Calculated properties

At the r2SCAN level, wurtzite GaN containing 8.33 at.% lutetium relative to total cations ((0001) thin film, in-plane biaxial strain -1%, one Ga44Lu4N48 quasirandom supercell, homogeneous ferroelectric switching along the path through the planar h-BN-like configuration) (remark: not checked against measurements) shows a barrier height for polarization switching of 553.5 meV per formula unit, a relative energy of the reversed state (initial state = 0, dopants not redistributed) of 0.1 meV per formula unit and a ½ΔP on switching, c-axis component of 132.3 μC/cm².

At the LDA level, polar orthorhombic (Pca21) ZrO2 with Ca on 3.12% of the cation sites and compensating vacancies on 1.56% of the O sites ((001) film under +1% biaxial strain, one quasirandom Zr31CaO63 supercell, lowest of the unconstrained polarization-reversal paths found, 32 f.u. reversed) (remark: not checked against measurements) shows a barrier height for polarization switching of 29.1 meV per formula unit.

According to HSE06 on r²SCAN+rVV10 geometries, HfO2 in the polar orthorhombic Pca2_1 structure with Y replacing 12.5% and Ge replacing 6.25% of the cations, charge-balanced by vacancies on 3.12% of the O sites (stress-free, single Hf26Y4Ge2O62 special quasirandom structure, lowest-barrier path found without constraints for polarization reversal in 32 formula units) (remark: not checked against measurements) has a barrier height for polarization switching of 22.6 meV per formula unit.

According to HSE06 on r²SCAN+rVV10 geometries, Y-substituted polar orthorhombic Hf0.5Zr0.5O2 with Y on 6.25% of cation sites, having compensating vacancies on 1.56% and uncompensated vacancies on 1.56% of its O sites (stress-free, single Hf15Zr15Y2O62 special quasirandom structure, lowest-barrier path found without constraints for polarization reversal in 32 formula units) (remark: not checked against measurements; its saddle is one of uniform reversal; a path that begins at a vacancy wasn't tried) has a barrier height for polarization switching of 30.8 meV per formula unit.

According to r²SCAN+rVV10, ZrO2:Ti (Pca2₁, Ti on 12.5% of cation sites) (zero external stress, single Zr28Ti4O64 SQS cell, concerted ferroelectric switching via tetragonal geometry) (remark: not checked against measurements) has a barrier height for polarization switching of 37.5 meV per formula unit, a relative energy of the reversed state (initial state = 0, dopants not redistributed) of 3.7 meV per formula unit and a ½ΔP on switching, c-axis component of 52.1 μC/cm².

At the HSE06 on r²SCAN+rVV10 geometries level, Mg,O-codoped wurtzite Al0.67Sc0.33N with 2.08% of the cation sites occupied by Mg and 2.08% of the anion sites by O (unstressed, one Al31Sc16MgN47O SQS, uniform polarity inversion across the flat-layer hexagonal state) (remark: not checked against measurements) shows a barrier height for polarization switching of 76.9 meV per formula unit.

At the HSE06 on r²SCAN+rVV10 geometries level, La,Ta-codoped polar orthorhombic Hf0.5Zr0.5O2 (Pca2₁) with 6.25% La and 6.25% Ta on the cation sites (stress-free, one Hf14Zr14La2Ta2O64 SQS, homogeneous ferroelectric reversal, oxygen shifting across the cation planes via the Pbcm phase) (remark: not checked against measurements) shows a barrier height for polarization switching of 164.3 meV per formula unit.

According to HSE06 on r²SCAN+rVV10 geometries, wurtzite AlN alloyed with Ca and Ta at 16.7% and 8.33% of the cation sites, respectively (unstressed, one Al36Ca8Ta4N48 SQS, uniform polarity inversion across the flat-layer hexagonal state) (remark: not checked against measurements) has a barrier height for polarization switching of 205.7 meV per formula unit.